rev-vdW-DF2 run on reaction Ir(cod)(Cp)* → Ir(Cp)* + cod* on Ir(211) precovered with 5.5 H per nm², 1.82 nm² cell, cod: 1,5-cyclooctadiene (remark: this method missed its lab check on clean surfaces' barriers; an adsorbate's ring lies on the surface, and has nearly left its metal; the barrier may be far too high, as the path may not begin at the reactant's lowest pose; DFT didn't follow the whole path) finished: activation energy from the adsorbed reactant = 1.77 eV
rev-vdW-DF2 run on HCOOH* dissociation to COOH* + H* on CH2CHCH2/Rh(111) with 3.0 CH2CHCH2 species/nm², 1.01 nm² cell (remark: this method missed its lab check on clean surfaces' barriers) finished: activation energy from the adsorbed reactant = 0.35 eV
r2SCAN+rVV10//rev-vdW-DF2 run on CH3OH* dissociation into CH3* and OH* on Cl-precovered Mo(321) (7.2 Cl/nm²), 1.11 nm² cell (remark: the same calculation in rev-vdW-DF2 missed its lab check on clean surfaces' barriers) finished: activation energy from the adsorbed reactant = 0.94 eV, reverse reaction barrier with respect to separately adsorbed products = 2.65 eV, ΔETS relative to the clean surface (gas-phase reference for both) = 0.23 eV